[r2SCAN+rVV10 with HSE06 band edges] orthorhombic Cu3Al(100) contact on orthorhombic SrCaSi(100) (remark: this method failed a lab check: a barrier's change between two metals on one substrate): Φ_Bn = 0.63 eV, Φ_Bp = 0.21 eV